At the RPBE//rev-vdW-DF2 level, the reaction Sc(CH3)I2* + H* → ScI2* + CH4* on Al/Sc-terminated Al3Sc(111) (remark: the saddle is only one stage's, and another may be higher; DFT didn't follow the whole path) shows an activation barrier from the separately adsorbed reactants of 0.77 eV. At the optB88-vdW//rev-vdW-DF2 level, the reaction MoHCp(CO)3* + O* → MoH(cyclo[CCHCHCHCH])(CO)3* + OH* on Mo(110) (remark: the same calculation in rev-vdW-DF2 missed its lab check; a much lower path may exist) shows an activation barrier from the separately adsorbed reactants of 3.06 eV. According to optB88-vdW//rev-vdW-DF2, the conversion of adsorbed TiI2 and adsorbed hydrogen into adsorbed TiI and adsorbed HI on N/Ti-terminated TiN(100) (remark: the same calculation in rev-vdW-DF2 missed its lab check; the saddle is mainly another motion than the bond's breaking; the top lies below the separated reactants or products) has an activation barrier from the separately adsorbed reactants of 2.47 eV. According to RPBE//rev-vdW-DF2, the surface step CH3CHO* + O* → CH2CHO* + OH* on the (0001) face of ruthenium has an activation barrier from the separately adsorbed reactants of 1.11 eV. At the r²SCAN+rVV10//rev-vdW-DF2 level, the reaction Ni(EtCp)* + H* → Ni* + EtCpH* on Ni/Si-terminated NiSi(111) (EtCpH: 1-ethylcyclopentadiene) (remark: the same calculation in rev-vdW-DF2 missed its lab check; the saddle is only one stage's, and another may be higher; DFT didn't follow the whole path) shows an activation barrier from the separately adsorbed reactants of 2.13 eV. According to rev-vdW-DF2, the reaction Ir(MeCp)(cod)* + O* → Ir(cyclo[C(CH2)CHCHCHCH])(cod)* + OH* on Ir(211) (cod: 1,5-cyclooctadiene) (remark: this method missed its lab check) has an activation barrier from the separately adsorbed reactants of 1.48 eV. At the r²SCAN+rVV10//rev-vdW-DF2 level, the reaction Rh(EtCp)* + O* → Rh* + cyclo[C(CH2CH3)(O)CHCHCHCH]* on Rh(211) (remark: the same calculation in rev-vdW-DF2 missed its lab check; the saddle is only one stage's, and another may be higher; DFT didn't follow the whole path; the slab's lower magnetic state isn't used) shows an activation barrier from the separately adsorbed reactants of 2.18 eV. According to optB88-vdW//rev-vdW-DF2, the reaction SiCl* + H* → HCl* + Si* on Si-terminated CoSi2(111) (remark: the same calculation in rev-vdW-DF2 missed its lab check) has an activation barrier from the separately adsorbed reactants of 1.71 eV. According to rev-vdW-DF2, the conversion of adsorbed AlH(CH3)2 and adsorbed NiCl2 into adsorbed AlH(CH3)2Cl and adsorbed NiCl on Al/Ni-terminated NiAl(110) (remark: this method missed its lab check; only an estimate, as no saddle converged; further bonds break past the saddle) has an activation barrier from the separately adsorbed reactants of 1.04 eV. At the rev-vdW-DF2 level, the reaction RuCl4* + SiH3* → RuCl3* + SiH3Cl* on Ru/Si-terminated CsCl-type RuSi(110) (remark: this method missed its lab check; the saddle is only one stage's, and another may be higher; DFT didn't follow the whole path) shows an activation barrier from the separately adsorbed reactants of 0.59 eV. According to optB88-vdW//rev-vdW-DF2, the reaction Si2H6* + Br* → SiH3SiH2* + HBr* on Si-terminated TaSi2(10-12) (remark: the same calculation in rev-vdW-DF2 missed its lab check; an adsorbate has partly split) has an activation barrier from the separately adsorbed reactants of 1.34 eV. At the rev-vdW-DF2 level, H2O* + O* → 2 OH* on the W(110) surface (remark: this method missed its lab check; a lower minimum lies just before the saddle) shows an activation barrier from the separately adsorbed reactants of 0.37 eV. According to r²SCAN+rVV10//rev-vdW-DF2, the reaction Co(Me-amd)2* + H* → Co(Me-amd)* + HMe-amd* on Co/Si-terminated CoSi(100) (HMe-amd: N,N'-dimethylacetamidine, Me-amd: N,N'-dimethylacetamidinate) (remark: the same calculation in rev-vdW-DF2 missed its lab check; the energy of spin polarization is rev-vdW-DF2's; the barrier may be too low, as DFT didn't follow the whole path; the barrier may be far too high, as the path may not begin at the reactant's lowest pose; the slab's lower magnetic state isn't used) has an activation barrier from the separately adsorbed reactants of 1.33 eV. According to optB88-vdW//rev-vdW-DF2, the reaction of adsorbed H2 with adsorbed Br to give adsorbed HBr and adsorbed H on the Si-terminated (112) surface of tetragonal WSi2 (remark: the same calculation in rev-vdW-DF2 missed its lab check) has an activation barrier from the separately adsorbed reactants of 1.10 eV. According to rev-vdW-DF2, the Langmuir–Hinshelwood reaction AlH3* + Ti(N(CH3)2)2Cl2* → AlH3Cl* + Ti(N(CH3)2)2Cl* on the Al-terminated (110) facet of γ-phase TiAl (remark: this method missed its lab check; further bonds break past the saddle) has an activation barrier from the separately adsorbed reactants of 0.91 eV. At the rev-vdW-DF2 level, the reaction between adsorbed Al(CH3CH(CH2)CH3)2 and adsorbed TiF4 yielding Al(CH3CH(CH2)CH3)2F and TiF3 adsorbates on aluminum-terminated Al3Ti(110) (remark: this method missed its lab check; the barrier may be too low, as DFT didn't follow the whole path) shows an activation barrier from the separately adsorbed reactants of 1.14 eV. According to r²SCAN+rVV10//rev-vdW-DF2, the reaction of surface-bound MoO(NH2)Cl2 with one hydrogen adatom that leaves MoO(NH2)Cl and HCl adsorbed on the Mo/N-terminated (001) face of beta-phase Mo2N (remark: the same calculation in rev-vdW-DF2 missed its lab check; the program warned about an electronic state; only an estimate, as no saddle converged) has an activation barrier from the separately adsorbed reactants of 2.75 eV. According to rev-vdW-DF2, the reaction Ta(N(CH3)2)2N* + H* → Ta(N(CH3)2)N* + HN(CH3)2* on N-terminated ε-TaN(10-11) (remark: this method missed its lab check; the saddle is only one stage's, and another may be higher; DFT didn't follow the whole path) has an activation barrier from the separately adsorbed reactants of 2.26 eV.